Computed values

[r2SCAN+rVV10] TiZrTaSe6 [P3m1], (0001) biaxial strain, ε = +1.5%: density of states within about 0.2 eV of the Fermi energy = 0.379 states/eV per atom, strain energy = 4.578 meV per atom, avg. in-plane stress (+ = tension) = 2.086 GPa
[SCAN] HfTaSnTe6 [P3m1]: density of states within about 0.2 eV of the Fermi energy = 0.455 states/eV per atom
[DFT (PBEsol)] Y3PtLi2 [P-3m1]: density of states within about 0.2 eV of the Fermi energy = 0.625 states/eV per atom
[HSE06 hybrid DFT] Hf5ZrC2P2 [Amm2], (100) biaxial strain, ε = +3%: density of states within about 0.2 eV of the Fermi energy = 0.324 states/eV per atom, strain energy = 28.68 meV per atom, avg. in-plane stress (+ = tension) = 9.149 GPa
[r2SCAN meta-GGA] Rh5Cu2 [Immm]: density of states within about 0.2 eV of the Fermi energy = 1.267 states/eV per atom
[BEEF-vdW] Ba2SrRuS6 [I4/m], under 4.5 GPa pressure (remark: doubtful: the average over energy may be far from the value at the Fermi level itself, and can even change the other way): density of states within about 0.2 eV of the Fermi energy = 0.457 states/eV per atom
[vdW-DF3-opt1] Y6NiGe2 [P-62m], +2% biaxial strain in the (10-10) plane: density of states within about 0.2 eV of the Fermi energy = 1.379 states/eV per atom
[r2SCAN meta-GGA] SrMnAs [P4/nmm], at 4.5 GPa (remark: doubtful: the cell isn't fully relaxed): density of states within about 0.2 eV of the Fermi energy = 0.779 states/eV per atom, spin polarization around the Fermi energy = 24.64 %, maximum local spin moment = 3.137 Bohr magnetons
[rSCAN] PtS (platinum(II) sulfide) [Fm-3m]: density of states within about 0.2 eV of the Fermi energy = 0.458 states/eV per atom, average electron speed at the Fermi level = 11.08 10⁵ m/s
[HISS] Sc2PtCu2 [I4/mmm]: density of states within about 0.2 eV of the Fermi energy = 0.330 states/eV per atom
[rSCAN] SrPt2O6 [P-31m]: density of states within about 0.2 eV of the Fermi energy = 1.008 states/eV per atom
[DFT (PBEsol)] CrMn3Ni2 [Amm2], under 12 GPa pressure: density of states within about 0.2 eV of the Fermi energy = 1.262 states/eV per atom
[vdW-DF3-opt1] Sc2BiS [R-3m]: density of states within about 0.2 eV of the Fermi energy = 0.575 states/eV per atom, average electron speed at the Fermi level = 4.102 10⁵ m/s
[r2SCAN meta-GGA] Ni3Ag2Cu2 [I4mm]: density of states within about 0.2 eV of the Fermi energy = 0.736 states/eV per atom, spin polarization around the Fermi energy = -52.26 %, maximum local spin moment = 0.705 Bohr magnetons
[DFT (PBEsol)] Ta4SnC2S [P-6m2]: density of states within about 0.2 eV of the Fermi energy = 0.377 states/eV per atom
[r2SCAN meta-GGA] W6NiGa [Pm-3], +3.6% biaxial strain in the (110) plane: density of states within about 0.2 eV of the Fermi energy = 0.579 states/eV per atom, strain energy = 53.20 meV per atom, avg. in-plane stress (+ = tension) = 14.89 GPa
[HSEsol] hexagonal WC [P-6m2], -2.4% uniaxial strain along [1-100]: density of states within about 0.2 eV of the Fermi energy = 0.084 states/eV per atom, strain energy = 14.13 meV per atom, stress along the uniaxial loading direction (positive for tension) = -18.63 GPa
[r2SCAN meta-GGA] Cr5Si [Cmmm]: density of states within about 0.2 eV of the Fermi energy = 0.431 states/eV per atom
[DFT (PBEsol)] V3Mo3Si2 [R32], +5.4% [1-100]/[0001] shear strain: density of states within about 0.2 eV of the Fermi energy = 0.401 states/eV per atom, strain energy = 17.66 meV per atom, shear stress component = 7.883 GPa
[WC] SrNiGe3 [I4mm]: density of states within about 0.2 eV of the Fermi energy = 0.356 states/eV per atom
[r2SCAN meta-GGA] SbB3P3As [Cm]: density of states within about 0.2 eV of the Fermi energy = 0.152 states/eV per atom
[rMS-RPBEl] IrCo3 [Pm-3m], cell parameters taken from IrPd3 (remark: doubtful): density of states within about 0.2 eV of the Fermi energy = 1.024 states/eV per atom
[r2SCAN+rVV10] cubic Laves phase CaPt2, cell parameters taken from CaRh2: density of states within about 0.2 eV of the Fermi energy = 0.671 states/eV per atom
[BEEF-vdW] ZrCdMg2 [P4/mmm]: density of states within about 0.2 eV of the Fermi energy = 0.885 states/eV per atom, average electron speed at the Fermi level = 3.469 10⁵ m/s, arithmetic mean of the Voigt and Reuss shear moduli = 27.80 GPa, aggregate Young's modulus Y (VRH) = 72.54 GPa, second-order elastic constant C11 = 76.40 GPa, second-order elastic constant C12 = 63.52 GPa
[PBEsol+SOC] YIrSi3 [I4mm]: density of states within about 0.2 eV of the Fermi energy = 0.282 states/eV per atom
[vdW-DF2] TiPt7 [I4/mmm], (001) biaxial strain, ε = +0.5%: density of states within about 0.2 eV of the Fermi energy = 0.933 states/eV per atom
[r2SCAN meta-GGA] NbVFe6 [P-6m2] (remark: doubtful: it relaxed to a cell whose proportions differ from the given one's by over 8%): density of states within about 0.2 eV of the Fermi energy = 0.691 states/eV per atom, spin polarization around the Fermi energy = -63.23 %, maximum local spin moment = 2.537 Bohr magnetons
[HSE06 hybrid DFT] Zr4TiC4 [I4/m]: density of states within about 0.2 eV of the Fermi energy = 0.240 states/eV per atom
[HSE06 hybrid DFT] Ta3Ag [Pm-3n]: density of states within about 0.2 eV of the Fermi energy = 1.028 states/eV per atom
[r2SCAN+rVV10] MoOBr2 (molybdenum oxydibromide) [C2/m], (100) biaxial strain, ε = +1.2%: density of states within about 0.2 eV of the Fermi energy = 0.397 states/eV per atom, strain energy = 5.228 meV per atom, avg. in-plane stress (+ = tension) = 3.181 GPa
[DFT (PBEsol)] Ru2AgCu4 [R3m], +2.25% biaxial strain in the (0001) plane, other dimensions held: density of states within about 0.2 eV of the Fermi energy = 0.893 states/eV per atom, strain energy = 18.48 meV per atom, avg. in-plane stress (+ = tension) = 9.813 GPa
[DFT (PBEsol)] Cs2LaRuO6 [Fm-3m]: density of states within about 0.2 eV of the Fermi energy = 0.538 states/eV per atom, arithmetic mean of the Voigt and Reuss shear moduli = 50.41 GPa, aggregate Young's modulus Y (VRH) = 131.6 GPa, second-order elastic constant C11 = 197.8 GPa, second-order elastic constant C12 = 70.16 GPa, second-order elastic constant C44 = 43.03 GPa